Computed values

monoclinic Fe2Mn5 in C2/c, (001) facet, 6.2 Å film
functional: PBEsol+SOC
remark: doubtful
magnetic moment per atom: 0.32 μB per atom

HfNbCoSi2 in C2/m
functional: MS1
near-Fermi-level density of states (DOS, window half-width ≈ 0.4 eV): 0.535 states/eV per atom

triclinic CuBaP2O7 in P-1, neutral missing O atom (site 6 of 7), 44-atom cell
functional: HSE
remark: doubtful: two programs disagree under PBEsol
computed widest DOS gap near the Fermi level EF: 2.533 eV
computed energy of the lowest unoccupied state relative to the highest occupied state: 2.533 eV
net spin magnetization integrated over the cell: 4 Bohr magnetons

Sr2ZnWO6 in I4/m, (100) surface, 5.5 Å film
functional: GGA-PBEsol
specific surface energy: 0.90 J m-2

trigonal PtIr2 in P-3m1, Ag-for-Pt substitution, 1 in 9
functional: HSE
near-Fermi-level density of states (DOS, window half-width ≈ 0.4 eV): 0.788 states/eV per atom

rhombohedral Bi2PdSrO6 in R3, Si-for-Bi substitution (site 2 of 2), 1 in 8
functional: HSE
remark: doubtful: it includes the strain energy of another functional's geometry
substitution energy E_sub: -2.17 eV

tetragonal Ni2SrSi2 in I4/mmm, (101) facet, 7.5 Å film
functional: HSE
remark: doubtful: it includes the strain energy of another functional's geometry
specific surface energy: 1.00 J m-2

tetragonal BiLa14Mg in P4/mmm, neutral missing La atom (site 2 of 5), 32-atom cell, from the pure elements
functional: HSE
remark: doubtful: it includes the strain energy of another functional's geometry
defect formation enthalpy ΔHf: 1.38 eV

orthorhombic Ni5Co3 in Pmm2
functional: r²SCAN+rVV10
near-Fermi-level density of states (DOS, window half-width ≈ 0.4 eV): 1.040 states/eV per atom
spin polarization near EF: -74.07 %
largest on-site spin moment: 1.989 Bohr magnetons

cubic CuNi2Sb in Fm-3m, (110) facet, 10.4 Å film
functional: HSE
work function φ: 4.70 eV

orthorhombic Co2NbScSb2 in Pmn21
functional: HSE
a-axis lattice constant: 4.209 angstrom
cell length b: 8.400 angstrom
lattice parameter c: 5.948 angstrom
mass density: 7.885 g/cm^3
⟨dNN⟩: 2.487 angstrom
separation of the closest pair of atoms: 2.375 angstrom

β-HgS in F-43m, Cl substituting for S, 12.5% Cl
functional: WC
computed energy of the lowest unoccupied state relative to the highest occupied state: 0.000 eV